Simulation summary

[HSE] POF2 [P21]: calculated least direct gap = 7.19 eV
[r²SCAN] SmNdO₃ [Cmc2₁]: density = 7.37 g/cm³, energy above competing phases = 28 meV/atom